DFT results

B2 MgTl (space group Pm-3m)
functional: DFT-PBEsol
density: 8.016 g/cm³
mean distance to the nearest neighbour: 3.134 Å
lattice constant a: 3.618 Å
mean distance from the Mg site to its 8 nearest neighbours: 3.134 Å
experiment: a = 3.64 Å (CsCl type, 298 K)

Mo5Ge2Si3 (space group P4/mmm)
functional: DFT-r2SCAN
density: 8.198 g/cm³
mean distance to the nearest neighbour: 2.635 Å
lattice constant a: 3.073 Å
lattice constant c: 15.21 Å
mean distance from the Mo site to its first shell of neighbours: 2.810 Å